[r²SCAN+rVV10 with HSE06 band edges] WSSe on WSe2: ΔEc (WSSe relative to WSe2) = 0.194 eV